Computed values

r2SCAN+U gives Li5Al3V2O10 (space group C2/m) (element: Li) a calculated Eg of the Li-free host of 0.00 eV.